Simulation summary

[r2SCAN] N replacing O, plus added F, near the interface of an amorphous HfO₂ layer on amorphous In₂O₃, 5.5 Å into the a-In₂O₃ from interface 1 (remark: one site in one model; includes a wider rearrangement of the stack; an unsure charge correction; not checked against measurements): fluorine binding energy (positive when bound, relative to the free atom) for a charge-conserving reaction at q = +4 = 4.20 eV
[r2SCAN+rVV10] oxygen-vacancy–fluorine complex near the interface of amorphous-Al₂O₃-capped monolayer WSe₂, 1.7 Å into the a-Al₂O₃ from interface 1 (remark: one site in one model; not checked against measurements): fluorine binding energy (positive when bound, relative to the free atom) for a charge-conserving reaction at q = +1 = 7.09 eV, fluorine binding energy (positive when bound, relative to the free atom) for a charge-conserving reaction at q = 0 = 5.55 eV, binding energy of F relative to the free atom (positive = bound), Fermi energy at the valence band edge of monolayer WSe₂ = 6.99 eV, binding energy of F relative to the free atom (positive = bound), Fermi energy at the gap centre of monolayer WSe₂ = 6.28 eV, binding energy (positive if bound) relative to a free F atom, Fermi level at the CBM of monolayer WSe₂ = 5.58 eV
[r2SCAN] N replacing O, plus added F, near the interface of an amorphous Al₂O₃ layer on amorphous InGaZnO₄, 0.2 Å into the a-InGaZnO₄ from interface 1 (remark: one site in one model; its depth differs with its charge; not checked against measurements): fluorine binding energy (positive when bound, relative to the free atom) for a charge-conserving reaction at q = +1 = 4.16 eV, fluorine binding energy (positive when bound, relative to the free atom) for a charge-conserving reaction at q = 0 = 3.96 eV, fluorine binding energy (positive when bound, relative to the free atom) for a charge-conserving reaction at q = -1 = 4.14 eV, binding energy of F relative to a free F atom (positive if bound), Fermi level at the CBM of amorphous InGaZnO₄ = 4.14 eV
[HISS] vacant O site with F introduced at the defect near the boundary between HfO₂ and (001)-oriented Si, 6.5 Å from the upper (001) face of Si, interface 1, into amorphous HfO₂ (remark: one site in one model; not checked against measurements): fluorine binding energy (positive when bound, relative to the free atom) for a charge-conserving reaction at q = +1 = 6.84 eV, binding energy E_b with respect to a free F atom (E_F at the Si CBM, E_b > 0 if bound) = 6.84 eV
[HISS] oxygen vacancy with F added, close to the interface between Al₂O₃ and In-terminated InP(001), 0.1 Å into the amorphous Al2O3 from interface 1, the upper cation-terminated (001) face of InP against Al2O3 (remark: one site in one model; includes a wider rearrangement of the stack; a lower structure may be missing; not checked against measurements): binding energy of F in the p-type limit (E_F at the InP VBM, free-atom reference, positive if bound) = 6.38 eV